Computed values

| Formula | Functional | d_min(O–Mo), adsorbate O to surface Mo [Å] | d_min(Si–Mo), adsorbate Si to surface Mo [Å] | O–Si bond distance in the adsorbate [Å] |
|---|---|---|---|---|
| SiO adsorbed on Mo(110) | rev-vdW-DF2 | 2.14 | 2.48 | 1.74 |